Simulation summary

Na2HgSiO4 (Pc)
functional: GW (G0W0 from HSE06)
calculated band gap: 4.55 eV